Computed values

Within rev-vdW-DF2, a subsurface B interstitial at the Mo(321) stepped surface (1.8 B atoms/nm², most stable site up to 2.15 Å deep) (remark: this method missed its lab check on pure metals) is found to have an absorption energy (B taken from gaseous BH3 minus 3/2 H2, negative if exothermic) of -0.28 eV and an energy relative to B on the surface of 1.00 eV. subsurface interstitial B under the Al-terminated Al3Ta(110) surface (1.4 B atoms/nm², most stable site up to 2.15 Å deep) was studied in RPBE on rescaled rev-vdW-DF2 geometries (remark: the same calculation in rev-vdW-DF2 missed its lab check on pure metals), where its absorption energy (B taken from gaseous BH3 minus 3/2 H2, negative if exothermic) equals -0.02 eV and its energy relative to B on the surface equals -0.82 eV. subsurface C_i in Rh(111) (1.8 C atoms/nm², most stable site 2.15 to 4.3 Å deep) was studied in rev-vdW-DF2 (remark: this method missed its lab check on pure metals), where its absorption energy (C taken from gaseous CH4 minus 2 H2, negative if exothermic) equals 2.06 eV and its energy relative to C on the surface equals 0.68 eV. subsurface N_i in Ru(10-10) (1.4 N atoms/nm², most stable site up to 2.15 Å deep) was studied in BEEF-vdW on rescaled rev-vdW-DF2 geometries (remark: the same calculation in rev-vdW-DF2 missed its lab check on pure metals), where its absorption energy (N taken from gaseous NH3 minus 3/2 H2, negative if exothermic) equals 1.85 eV and its energy relative to N on the surface equals 1.56 eV. a subsurface Cl interstitial in NiSi(111) (Ni/Si termination) (axes b < a < c, 1.3 Cl atoms/nm², most stable site 2.15 to 4.3 Å deep) was studied in rev-vdW-DF2 (remark: this method missed its lab check on pure metals; a whole plane shifted sideways, so it may depend on the slab's size; metastable, as a structure with a displaced host atom lies over 1 eV lower), where its absorption energy (Cl taken from gaseous HCl minus ½ H2, negative if exothermic) equals 5.28 eV and its energy relative to Cl on the surface equals 6.86 eV. subsurface interstitial N under the Si-terminated NiSi2(111) surface (2.0 N atoms/nm², most stable site up to 2.58 Å deep) was studied in BEEF-vdW on rescaled rev-vdW-DF2 geometries (remark: the same calculation in rev-vdW-DF2 missed its lab check on pure metals; a whole plane shifted sideways, so it may depend on the slab's size), where its absorption energy (N taken from gaseous NH3 minus 3/2 H2, negative if exothermic) equals 1.97 eV and its energy relative to N on the surface equals 0.49 eV. Within RPBE on rescaled rev-vdW-DF2 geometries, a subsurface Si interstitial in Al3Sc(111) (Al/Sc termination) (1.1 Si atoms/nm², most stable site up to 2.15 Å deep) (remark: the same calculation in rev-vdW-DF2 missed its lab check on pure metals; metastable, as a structure with a displaced host atom lies lower) is found to have an absorption energy (Si taken from solid Si, negative if exothermic) of 0.58 eV and an energy relative to Si on the surface of 0.94 eV. sulfur interstitial in the subsurface region of tetragonal MoSi2(112) (Si-terminated) (1.2 S atoms/nm², most stable site 2.15 to 4.3 Å deep) was studied in rev-vdW-DF2 (remark: this method missed its lab check on pure metals; metastable, as a structure with a displaced host atom lies over 1 eV lower), where its absorption energy (S taken from gaseous H2S minus H2, negative if exothermic) equals 4.95 eV and its energy relative to S on the surface equals 6.34 eV. subsurface C_i in Ir(100) (1.7 C atoms/nm², most stable site 2.15 to 4.3 Å deep) was studied in RPBE on rescaled rev-vdW-DF2 geometries (remark: the same calculation in rev-vdW-DF2 missed its lab check on pure metals; the real surface reconstructs, unlike this one), where its absorption energy (C taken from gaseous CH4 minus 2 H2, negative if exothermic) equals 3.67 eV and its energy relative to C on the surface equals 2.43 eV. subsurface interstitial B under the Co/Si-terminated CoSi(100) surface (1.3 B atoms/nm², most stable site 2.15 to 4.3 Å deep) was studied in RPBE on rescaled rev-vdW-DF2 geometries (remark: the same calculation in rev-vdW-DF2 missed its lab check on pure metals; the clean slab may be magnetic; metastable, as a structure with a displaced host atom lies lower), where its absorption energy (B taken from gaseous BH3 minus 3/2 H2, negative if exothermic) equals 1.33 eV. Within BEEF-vdW on rescaled rev-vdW-DF2 geometries, subsurface interstitial F under the Si-terminated CoSi2(111) surface (2.0 F atoms/nm², most stable site up to 2.58 Å deep) (remark: the same calculation in rev-vdW-DF2 missed its lab check on pure metals; the thin clean slab is slightly more stable with its upper planes slid) is found to have an absorption energy (F taken from gaseous HF minus ½ H2, negative if exothermic) of 2.58 eV and an energy relative to F on the surface of 3.76 eV.